{"compound": "monoclinic Tl2AgHg2Br8", "space_group": "C2/m, #12", "method": "r2SCAN+rVV10", "interband ε2 (0.5 eV)": 0.00, "interband ε2 (0.75 eV)": 0.00, "interband ε2 (1 eV)": 0.15, "interband ε2 (1.25 eV)": 2.4, "interband ε2 (1.5 eV)": 1.6, "interband ε2 (2 eV)": 1.1}
{"compound": "hexagonal Ga3Bi", "space_group": "P63/mmc, #194", "method": "DFT-r2SCAN", "interband ε2 (0.5 eV)": 127, "interband ε2 (0.75 eV)": 98, "interband ε2 (1 eV)": 76, "interband ε2 (1.25 eV)": 70, "interband ε2 (1.5 eV)": 39, "interband ε2 (2 eV)": 30}